Calculated properties

## Ga3RhNi4Y2 (P-4m2)
r2SCAN results
G-modulus: 38.1 GPa
elastic modulus: 104 GPa
Poisson's ratio σ: 0.37
crystal density: 7.65 g/cm^3
hydrostatic bulk modulus: 130 GPa
universal anisotropy index A^U: 1.3

## BiAu2Pd (Pmmn)
r2SCAN results
absorption cross section per particle volume (C_abs/V) for a small sphere immersed in water, 400 to 700 nm: 15 μm²/μm³
absorption cross section per particle volume (C_abs/V) for a small sphere immersed in water, 700 to 1350 nm: 3.6 μm²/μm³